DFT results

compound; symmetry; functional; result
tetragonal VNi2Ru; P4/mmm; r²SCAN; "plasma frequency 3.93 eV; rms band velocity at the Fermi level 4.02 ×10⁵ m/s; product of resistivity and mean free path 14.3 ×10⁻¹⁶ Ω m²; smallest principal plasma frequency 3.33 eV; highest plasma frequency ωp in any direction 4.91 eV; ρ × λ (best axis) 9.75 ×10⁻¹⁶ Ω m²"
orthorhombic V3Mn4Ge; Pmmm; r²SCAN; g(EF) 0.31 per eV per atom
C12H28O4P2Se4; P-1; r²SCAN+rVV10; "O 2p orbital occupancy per atom 4.6; mean energy of the filled oxygen 2p states measured from the valence band edge -5.01 eV; Se 4p orbital occupancy per atom 4.3; mean energy of the filled selenium 4p states measured from the valence band edge -1.71 eV"
hexagonal ordered Na0.5Li0.5Br0.5Cl0.5; P6_3mc; r²SCAN+rVV10; "effective mass of conduction electrons within the a–b plane 0.39 m0; me* along c 0.48 m0"
β-Sr2GeN2; -; r²SCAN; "zz component of the Ge electric-field-gradient tensor in its principal axis system 19.8 ×10²¹ V/m²; quadrupole asymmetry parameter for germanium 0.28; modulus of the germanium nuclear quadrupole coupling e²Qq/h 94.0 MHz; highest Ge NQR frequency 15.6 MHz"
rhombohedral Ba2PbB6O12; R-3; r²SCAN shifted to the HSE06 gap; "n∞ 1.71; high-frequency relative permittivity 2.94; refractive index at 589 nm 1.74; static electronic birefringence 0.078; double refraction for 589 nm light 0.082; Vd 46"
rhombohedral ScTa2Fe9; R-3m; r²SCAN; "zz component of the Sc electric-field-gradient tensor in its principal axis system 2.60 ×10²¹ V/m²; quadrupole asymmetry parameter for scandium 0.00; modulus of the scandium nuclear quadrupole coupling e²Qq/h 13.9 MHz; highest Sc NQR frequency 2.97 MHz; zz component of the Ta electric-field-gradient tensor in its principal axis system 6.74 ×10²¹ V/m²; quadrupole asymmetry parameter for tantalum 0.00"
CaYAuZn; P4mm; r²SCAN; computed fundamental gap including spin–orbit effects 0.00 eV
TiNbN2; P4/mmm; r²SCAN; "zz component of the Nb electric-field-gradient tensor in its principal axis system -1.31 ×10²¹ V/m²; quadrupole asymmetry parameter for niobium 0.00; modulus of the niobium nuclear quadrupole coupling e²Qq/h 10.1 MHz; highest Nb NQR frequency 1.69 MHz"
monoclinic AuSn4Sb2; C2/m; r²SCAN+rVV10; g(EF) 0.34 per eV per atom
orthorhombic TaCoRuIr; Pmmm; r²SCAN; "volume dependence of the magnetic moment, ∂ln m/∂ln V 3.75; bulk modulus 265 GPa"
monoclinic C14H15BrN2O; P2_1; r²SCAN+rVV10; "rate of change of the band gap with pressure -163 meV/GPa; computed V(dE_g/dV) 1.65 eV; computed derivative of the smallest direct gap with respect to ln V 1.53 eV; bulk modulus 10.1 GPa"